With r2SCAN+rVV10, we obtain for RbAg2As [No. 141] a volume of 32.2 Å³ per atom.